Calculated properties

Compound; Case; Method; Remark; Core-level Ni 2p3/2 binding energy (from the Fermi level, calibrated to one measured line) [eV]
clean NiSi(010) surface (indexed in Pnma with b as the shortest axis); "surface Ni atom (bonded to 4 Si, and to 2 C of the adsorbate; 0.3 Å above the adsorbate-free surface's top heavy atom) beside intact adsorbed pyrrole, coverage 0.89 per nm²"; RPBE ΔSCF on r²SCAN+rVV10 geometries; "its lab check passed, but had no case like this; the thin slab distorts; the surface is metastable, as it has a lower form; its calibration, in a metal, may not carry over"; 853.21